Simulation summary

We ran DFT (PBEsol) on Ba at the Sr position (site 3 of 3) in Au4Sr5Ge (P4/mmm, No. 123) (site fraction 1/20) and found that its density of states within about 0.4 eV of the Fermi level is 0.554 states/eV per atom.

We ran r2SCAN meta-GGA on VMoS3Se (P1, No. 1) and found that its density of states within about 0.4 eV of the Fermi level is 0.506 states/eV per atom.

When a neutral N vacancy (site 2 of 3) in Zr3Nb2MoN6 (P-6m2) (48-atom cell) is calculated with DFT (PBEsol), the density of states within about 0.4 eV of the Fermi level is 0.453 states/eV per atom.

When Ti at the Al position in Al12W (Im-3, No. 204) (with 8.33% titanium) is calculated with HSE06 hybrid DFT, the density of states within about 0.4 eV of the Fermi level is 0.366 states/eV per atom.